First-principles data

crystal	case	functional	smallest distance between an carbon atom and any iridium atom [Å]	Bader charge of the C solute [e]	solute-induced expansion normal to the boundary (relative to the clean boundary) [Å]
carbon-containing Σ = 7 (321)[-111] symmetrical tilt boundary in face-centred cubic Ir	interstitial, 1.21 solute atoms per nm²	r²SCAN	1.98	-0.58	0.08